According to r²SCAN, rhombohedral Ni-Cu compound Ni<sub>3</sub>Cu<sub>2</sub> (R-3m) has a calculated band gap of 0.0 eV.
At the rMS-RPBEl level, trigonal Au-Pd-Co-Sn compound AuPd<sub>2</sub>CoSn<sub>2</sub> (P3m1) shows a DOS near E<sub>F</sub> (about ±0.2 eV) of 0.580 states/eV per atom.
According to LDA, PtAgCuAl (Pmmm) has a frequency of the lowest Γ-point optical mode (negative values denote imaginary frequencies) of 94.73 cm-1.
According to GGA-PBEsol, orthorhombic Ba<sub>2</sub>HgAs<sub>2</sub> (barium mercury arsenide) (Cmc2<sub>1</sub>) has a cell volume per atom of 31 Å^3/atom.
At the rSCAN level, tetragonal NiPtPdSi<sub>3</sub> (nickel platinum palladium silicide) (P4mm) (at p = 20 GPa) shows a DOS near E<sub>F</sub> (about ±0.2 eV) of 0.236 states/eV per atom.
According to MACE-MPA-0 (machine-learned potential), Y<sub>2</sub>Ru<sub>2</sub>O<sub>7</sub> pyrochlore ((001) biaxial strain, ε = -1%) has a cell volume per atom of 12 Å^3/atom.
According to MACE-MPA-0 (machine-learned potential), tetragonal K<sub>2</sub>CdTiO<sub>4</sub> (potassium cadmium titanium oxide) (I-4) (remark: doubtful: it relaxed to a cell whose proportions differ from the given one's by over 8%) has a VRH shear modulus G of 12.40 GPa, a modulus of elasticity (Hill average) of 33.71 GPa, a C<sub>11</sub> of 87.80 GPa, a C<sub>12</sub> of 29.98 GPa, a C<sub>13</sub> of 42.14 GPa and a C<sub>33</sub> of 35.46 GPa.
According to GGA-PBEsol, tetragonal Mn-Pd compound Mn<sub>7</sub>Pd<sub>9</sub> (I4/mmm) ((110) biaxial strain, ε = +2.4%) (remark: not the ground state) has a DOS near E<sub>F</sub> (about ±0.4 eV) of 0.490 states/eV per atom, a spin polarization near the Fermi level of -23.16 %, a highest spin moment of any atom of 3.927 μ_B, a strain energy per atom of 11.92 meV atom⁻¹ and a mean in-plane stress σ<sub>∥</sub> (positive = tensile) of 5.645 GPa.
At the TASK level, hexagonal CaCdPH (P6<sub>3</sub>mc) (+2% (0001) biaxial strain, out-of-plane dimension fixed) shows a m<sub>h</sub>* (harmonic average over directions) of 0.858 m_e.
At the SevenNet-0 (machine-learned potential) level, tetragonal LaCe<sub>2</sub>SnO (lanthanum cerium tin oxide) (P4/mmm) shows a ΔE<sub>f</sub> of -1.5 eV per atom.
At the GGA-PBEsol level, tetragonal Ru-Co-Pt-Ag compound Ru<sub>2</sub>CoPt<sub>4</sub>Ag (P4/mmm) shows a cell volume per atom of 14 Å^3/atom.
According to rev-vdW-DF2, rhombohedral Ag<sub>2</sub>HfCl<sub>6</sub> (silver hafnium chloride) (R-3) has a frequency of the lowest Γ-point optical mode (negative values denote imaginary frequencies) of 19.51 cm-1.
At the rev-vdW-DF2 level, rhombohedral Nb<sub>3</sub>WSeTe<sub>7</sub> (R3m) shows a DOS near E<sub>F</sub> (about ±0.4 eV) of 0.638 states/eV per atom.
According to HSE, Ca2HfSe4 (I4/mmm) has a cell volume per atom of 28 Å^3/atom.
According to r2SCAN+D3(BJ), monoclinic C<sub>6</sub>Br<sub>6</sub> (P2<sub>1</sub>/c) ((100) biaxial strain, ε = +1.5%) has a m<sub>h</sub>* (harmonic average over directions) of 2.000 m_e, a strain energy per atom of 0.444 meV atom⁻¹ and a mean in-plane stress σ<sub>∥</sub> (positive = tensile) of 0.236 GPa.
According to r²SCAN, tetragonal Nb-W compound NbW<sub>7</sub> (P4/mmm) (at p = 4 GPa) has a volumetric change of -1.292 %.